Computed values

## wurtzite-stannite Cu2HgGeS4 (Pmn21)
GW (G0W0 from r²SCAN) results
quasiparticle residue at the top of the valence band: 0.67
quasiparticle renormalization factor Z at the CBM: 0.73